Calculated properties

Ag3PdSr (No. 11); r2SCAN; plasma frequency 4.13 eV; Fermi velocity v_F (rms) 6.78 ×10⁵ m/s; ρλ 21.0 ×10⁻¹⁶ Ω m²; lowest plasma frequency ω_p 3.96 eV; maximum plasma energy ħω_p 4.38 eV; ρ × λ (best axis) 19.1 ×10⁻¹⁶ Ω m²
L10 CdPt; r2SCAN; plasma frequency 7.28 eV; Fermi velocity v_F (rms) 11.5 ×10⁵ m/s; ρλ 11.3 ×10⁻¹⁶ Ω m²; lowest plasma frequency ω_p 6.76 eV; maximum plasma energy ħω_p 8.22 eV; ρ × λ (best axis) 9.36 ×10⁻¹⁶ Ω m²
Ir5Sr2Si4 (No. 69); r2SCAN; plasma frequency 4.07 eV; Fermi velocity v_F (rms) 5.30 ×10⁵ m/s; ρλ 18.2 ×10⁻¹⁶ Ω m²; lowest plasma frequency ω_p 2.08 eV; maximum plasma energy ħω_p 6.00 eV; ρ × λ (best axis) 9.86 ×10⁻¹⁶ Ω m²
GaZn2Sc2 (No. 12); r2SCAN; plasma frequency 3.00 eV; Fermi velocity v_F (rms) 2.90 ×10⁵ m/s; ρλ 17.2 ×10⁻¹⁶ Ω m²; lowest plasma frequency ω_p 2.82 eV; maximum plasma energy ħω_p 3.18 eV; ρ × λ (best axis) 16.1 ×10⁻¹⁶ Ω m²
In7Cu5Y (No. 44); r2SCAN; plasma frequency 4.80 eV; Fermi velocity v_F (rms) 8.01 ×10⁵ m/s; ρλ 18.2 ×10⁻¹⁶ Ω m²; lowest plasma frequency ω_p 4.59 eV; maximum plasma energy ħω_p 5.05 eV; ρ × λ (best axis) 16.4 ×10⁻¹⁶ Ω m²
CaFe2SiC (Cmcm); r2SCAN; plasma frequency 2.44 eV; Fermi velocity v_F (rms) 2.58 ×10⁵ m/s; ρλ 24.3 ×10⁻¹⁶ Ω m²; lowest plasma frequency ω_p 1.33 eV; maximum plasma energy ħω_p 3.22 eV; ρ × λ (best axis) 14.7 ×10⁻¹⁶ Ω m²
GaNi3Y2Si4 (No. 115); r2SCAN; plasma frequency 4.66 eV; Fermi velocity v_F (rms) 6.41 ×10⁵ m/s; ρλ 15.3 ×10⁻¹⁶ Ω m²; lowest plasma frequency ω_p 2.73 eV; maximum plasma energy ħω_p 5.37 eV; ρ × λ (best axis) 11.7 ×10⁻¹⁶ Ω m²
BiGa4In (No. 191); r2SCAN; plasma frequency 7.18 eV; Fermi velocity v_F (rms) 10.8 ×10⁵ m/s; ρλ 10.8 ×10⁻¹⁶ Ω m²; lowest plasma frequency ω_p 6.43 eV; maximum plasma energy ħω_p 7.53 eV; ρ × λ (best axis) 9.65 ×10⁻¹⁶ Ω m²
CaAuZn (Imm2); r2SCAN; plasma frequency 4.96 eV; Fermi velocity v_F (rms) 6.33 ×10⁵ m/s; ρλ 14.4 ×10⁻¹⁶ Ω m²; lowest plasma frequency ω_p 3.69 eV; maximum plasma energy ħω_p 5.77 eV; ρ × λ (best axis) 11.4 ×10⁻¹⁶ Ω m²
La3Te5 (No. 193); r²SCAN+rVV10; plasma frequency 2.90 eV; Fermi velocity v_F (rms) 13.5 ×10⁵ m/s; ρλ 78.6 ×10⁻¹⁶ Ω m²; lowest plasma frequency ω_p 0.22 eV; maximum plasma energy ħω_p 5.01 eV; ρ × λ (best axis) 26.3 ×10⁻¹⁶ Ω m²
LaAu5Zn (I-4m2); r2SCAN; plasma frequency 4.11 eV; Fermi velocity v_F (rms) 5.91 ×10⁵ m/s; ρλ 17.9 ×10⁻¹⁶ Ω m²; lowest plasma frequency ω_p 4.11 eV; maximum plasma energy ħω_p 4.12 eV; ρ × λ (best axis) 17.0 ×10⁻¹⁶ Ω m²
Au13Al2 (P-1); r2SCAN; plasma frequency 6.29 eV; Fermi velocity v_F (rms) 9.60 ×10⁵ m/s; ρλ 12.6 ×10⁻¹⁶ Ω m²; lowest plasma frequency ω_p 6.03 eV; maximum plasma energy ħω_p 6.59 eV; ρ × λ (best axis) 11.9 ×10⁻¹⁶ Ω m²
AlMnCr2 (No. 71); r2SCAN; plasma frequency 2.51 eV; Fermi velocity v_F (rms) 2.29 ×10⁵ m/s; ρλ 20.0 ×10⁻¹⁶ Ω m²; lowest plasma frequency ω_p 2.18 eV; maximum plasma energy ħω_p 2.66 eV; ρ × λ (best axis) 17.2 ×10⁻¹⁶ Ω m²
ordered Sc3.5In1.5N (No. 65); r2SCAN; plasma frequency 2.07 eV; Fermi velocity v_F (rms) 2.54 ×10⁵ m/s; ρλ 30.2 ×10⁻¹⁶ Ω m²; lowest plasma frequency ω_p 1.75 eV; maximum plasma energy ħω_p 2.35 eV; ρ × λ (best axis) 24.2 ×10⁻¹⁶ Ω m²
In6Ag4Ca (No. 121); r2SCAN; plasma frequency 4.65 eV; Fermi velocity v_F (rms) 7.73 ×10⁵ m/s; ρλ 18.9 ×10⁻¹⁶ Ω m²; lowest plasma frequency ω_p 4.26 eV; maximum plasma energy ħω_p 4.84 eV; ρ × λ (best axis) 17.7 ×10⁻¹⁶ Ω m²
Pd2LaSi (No. 63); r2SCAN; plasma frequency 3.96 eV; Fermi velocity v_F (rms) 4.44 ×10⁵ m/s; ρλ 14.8 ×10⁻¹⁶ Ω m²; lowest plasma frequency ω_p 2.85 eV; maximum plasma energy ħω_p 4.94 eV; ρ × λ (best axis) 9.78 ×10⁻¹⁶ Ω m²
Rh5La (No. 74); r2SCAN; plasma frequency 3.08 eV; Fermi velocity v_F (rms) 2.30 ×10⁵ m/s; ρλ 13.0 ×10⁻¹⁶ Ω m²; lowest plasma frequency ω_p 3.05 eV; maximum plasma energy ħω_p 3.12 eV; ρ × λ (best axis) 12.7 ×10⁻¹⁶ Ω m²
CrNdGe3 (No. 194); r2SCAN; plasma frequency 2.13 eV; Fermi velocity v_F (rms) 3.91 ×10⁵ m/s; ρλ 46.0 ×10⁻¹⁶ Ω m²; lowest plasma frequency ω_p 1.33 eV; maximum plasma energy ħω_p 2.43 eV; ρ × λ (best axis) 35.6 ×10⁻¹⁶ Ω m²
Ga2Ag4Ca3 (No. 12); r2SCAN; plasma frequency 3.44 eV; Fermi velocity v_F (rms) 4.82 ×10⁵ m/s; ρλ 22.4 ×10⁻¹⁶ Ω m²; lowest plasma frequency ω_p 2.57 eV; maximum plasma energy ħω_p 4.26 eV; ρ × λ (best axis) 14.6 ×10⁻¹⁶ Ω m²
ordered Ta0.5Nb0.5Pd3 (No. 25); r2SCAN; plasma frequency 3.82 eV; Fermi velocity v_F (rms) 4.11 ×10⁵ m/s; ρλ 15.3 ×10⁻¹⁶ Ω m²; lowest plasma frequency ω_p 3.14 eV; maximum plasma energy ħω_p 4.19 eV; ρ × λ (best axis) 12.1 ×10⁻¹⁶ Ω m²
Ta2Ni3Al (P63/mmc); r2SCAN; plasma frequency 3.32 eV; Fermi velocity v_F (rms) 2.34 ×10⁵ m/s; ρλ 12.2 ×10⁻¹⁶ Ω m²; lowest plasma frequency ω_p 3.07 eV; maximum plasma energy ħω_p 3.78 eV; ρ × λ (best axis) 10.2 ×10⁻¹⁶ Ω m²
Ba2PdO2F2 (I4/mmm); r2SCAN; plasma frequency 2.04 eV; Fermi velocity v_F (rms) 2.67 ×10⁵ m/s; ρλ 49.4 ×10⁻¹⁶ Ω m²; lowest plasma frequency ω_p 0.05 eV; maximum plasma energy ħω_p 2.50 eV; ρ × λ (best axis) 33.0 ×10⁻¹⁶ Ω m²
Ru5IrGa6 (Immm); r2SCAN; plasma frequency 6.26 eV; Fermi velocity v_F (rms) 4.83 ×10⁵ m/s; ρλ 7.42 ×10⁻¹⁶ Ω m²; lowest plasma frequency ω_p 5.93 eV; maximum plasma energy ħω_p 6.53 eV; ρ × λ (best axis) 7.17 ×10⁻¹⁶ Ω m²
Ni5Ge3 (No. 15); r2SCAN; plasma frequency 3.40 eV; Fermi velocity v_F (rms) 3.08 ×10⁵ m/s; ρλ 14.4 ×10⁻¹⁶ Ω m²; lowest plasma frequency ω_p 3.12 eV; maximum plasma energy ħω_p 3.57 eV; ρ × λ (best axis) 13.1 ×10⁻¹⁶ Ω m²